Computed values

Q: What does DFT-r2SCAN give for V2IrC in R-3m?
A: The optical dielectric constant (real part, 633 nm) is -4.6 and the ε2 at 633 nm is 33.